SiH2(NEt2)2 adsorbed on Si(100)-(2×1), with one H on each dimer atom, coverage 0.42 per nm², intact
functional: r²SCAN+rVV10
remark: not checked against measurements
electronic adsorption energy ΔE_ads, exothermic negative: -0.57 eV

compacted SiO2 glass, one HF molecule, at one cell's bottleneck, in a ring of 10 Si and 10 O atoms, centred 1.78 Å from the nearest atom of the undisturbed glass, closest contact H to O 1.57 Å, at the transition state
functional: r²SCAN+rVV10
remark: the glass is a bond-switching model
harmonic wavenumber ν̃ of the highest-frequency guest mode in a rigid glass matrix: 3350 cm⁻¹
2nd highest guest harmonic frequency in the frozen-host approximation: 950 cm⁻¹
3rd highest guest harmonic frequency in the frozen-host approximation: 680 cm⁻¹
4th highest harmonic frequency of the guest (host atoms fixed): 350 cm⁻¹
5th highest harmonic frequency of the guest (host atoms fixed): 230 cm⁻¹

β-Si3N4(0001) with 6.0 NH2 and 6.0 NH per nm², Cl atom (bonded to Ge; Cl-Ge 2.19 Å; one of 2 alike) of intact adsorbed GeCl4, coverage 0.67 per nm²
functional: r²SCAN+rVV10
remark: a bond of the surface opens
height along the surface normal, measured from the adsorbate-free slab's topmost heavy atom: 2.8 angstrom

N on O's site in amorphous In-Ga-Zn oxide (In:Ga:Zn = 2:2:1), at an O site originally bonded to Ga at 1.86 Å, Ga at 1.92 Å, In at 2.17 Å
functional: DD-PBE0
remark: a learned potential made the glass; not checked against measurements, and a related check on crystals missed; a single hole may be bound too weakly; one site in one model
transition level ε(1+/0) measured down from the CBM: 1.66 eV
transition level ε(0/1-) measured down from the CBM: 1.41 eV
transition level ε(1+/0) measured from the VBM: 1.79 eV
transition level ε(0/1-) measured from the VBM: 2.04 eV